Simulation summary

CsRbLiInH6 in P3m1, -1.6% biaxial strain in the (0001) plane; GLLB-SC; theoretical minimum direct band gap 4.086 eV
Sc6CuAuIn4 in I4/mmm, tetragonal; r2SCAN+rVV10+SOC; volume 21 Å3/atom
TaTiWMo in F-43m, cubic; PET-OMAD-S (machine-learned potential); longitudinal acoustic velocity (polycrystalline average) 4.316 km/s; isotropic aggregate V_S 1.699 km/s; Θ_D (elastic) 227.7 K
CdSnSiO5 in C2/c, monoclinic, -2.4% strain applied along the [001] axis; GGA-PBEsol; volume 12 Å3/atom